DFT results

At the PBEsol on HSE06 geometries level, the yttrium-tungsten pair (Y(Zr)–W(Hf)) in HfO4Zr (Pc) (polar orthorhombic phase, Hf and Zr in alternate (001) planes, charge -1, spin 1, about C1 symmetry, nucleus: Zr with 7 O at 2.04 to 2.25 Å, 3.44 Å from the atom with the most spin) (remark: hardly checked against measurements for such a metal; the isotropic part is numerically unsure by about 3 MHz; the isotropic part lacks core polarization) shows a ⁹¹Zr Fermi contact term A_iso of -7.56 MHz.
According to PBEsol on HSE06 geometries, the vacancy-lanthanum pair (V(O)–La(Zr)) in m-O2Zr (charge +2, spin 1/2, on the O site with 3 Zr at a mean 2.09 Å, about C1 symmetry, nucleus: Zr with 7 O at 2.04 to 2.25 Å, 2.21 Å from the atom with the most spin) (remark: the isotropic part is numerically unsure by about 3 MHz; the isotropic part lacks core polarization) has a ⁹¹Zr Fermi contact term A_iso of 6.36 MHz.
At the PBEsol on HSE06 geometries level, Zr on Al's site next to a vacancy of N in wurtzite AlN (P63mc) (charge +1, spin 1/2, about Cs symmetry, nucleus: Zr with 4 N at 2.04 to 2.79 Å, part of the defect and with the most spin) (remark: hardly checked against measurements for such a metal; much of the isotropic part may be the PAW potential's error; the isotropic part is numerically unsure by about 3 MHz; the orbital term is left out, and may be large; the isotropic part lacks core polarization) shows a ⁹¹Zr Fermi contact term A_iso of 21.8 MHz.